Computed values

1. Sb<sub>2</sub>Te<sub>3</sub>, two-dimensional structure, biaxial strain ε<sub>∥</sub> = -1%: LDA strain energy E<sub>s</sub> 1.695 meV/atom, avg. in-plane σ<sub>2D</sub> (tension > 0) -0.858 N/m
2. rhombohedral Bi<sub>2</sub>RuFeO<sub>6</sub> [R3], strained +2.25% in shear between [1-100] and [0001]: PET-OMat-S (machine-learned potential) strain energy E<sub>s</sub> 0.743 meV/atom, shear stress component 0.813 GPa
3. MoRe3S4Te4 [R3m], +1.5% biaxial strain in the (0001) plane: SevenNet-l3i5 (machine-learned potential) strain energy E<sub>s</sub> 2.118 meV/atom, mean in-plane stress (negative in compression) 0.988 GPa
4. orthorhombic Mg<sub>2</sub>ZnO<sub>3</sub> [Immm], +4.5% biaxial strain in (001), no Poisson relaxation: CHGNet 0.3.0+D3(BJ) (machine-learned potential) strain energy E<sub>s</sub> 40.28 meV/atom, mean in-plane stress (negative in compression) 13.91 GPa